DFT results

crystal, symmetry, system, functional, remark, result
4H-SiC, P63mc, "(V_C + Ti_Si) complex, 4H polytype, charge -2, on the C site with 4 Si at 1.88 to 1.90 Å and the Si site with 4 C at 1.88 to 1.89 Å", r2SCAN, such values missed their lab check; the frozen core may make Si's shifts 10 to 20% too large, "Si 2p binding-energy shift from the defect-free crystal in the initial-state approximation (average of 3 atoms 2.1 Å from the defect center) -1.25 eV; mean Si 2p BE shift vs. defect-free bulk in the initial-state approximation (2 atoms 3.3 Å from the defect centre, lower-valued of 2 groups at this distance) -0.87 eV; Si 2p BE(defective) − BE(pristine), initial state only, 2-atom mean for the higher-valued of 2 kinds of site at 3.3 Å from the defect centre -0.78 eV"
zircon-type HfSiO4, -, "(V_Hf + F_O) complex, charge -1", r2SCAN, such values missed their lab check, "Si 2p initial-state CLS (binding-energy scale, perfect-crystal reference) of one atom at a distance of 2.9 Å from the defect centre -0.89 eV; O 1s initial-state CLS (binding-energy scale, perfect-crystal reference) of one atom at a distance of 3.1 Å from the defect centre 2.27 eV; O 1s initial-state CLS (binding-energy scale, perfect-crystal reference) of one atom at a distance of 3.2 Å from the defect centre -1.56 eV; O 1s binding-energy shift from the defect-free crystal in the initial-state approximation (average of 2 atoms 3.3 Å from the defect center) -0.18 eV; mean O 1s BE shift vs. defect-free bulk in the initial-state approximation (2 atoms 3.5 Å from the defect centre, lower-valued of 2 groups at this distance) -0.03 eV; O 1s BE shift vs. defect-free bulk in the initial-state approximation (single atom 3.5 Å from the defect centre, higher-valued of 2 environments at this distance) 0.02 eV"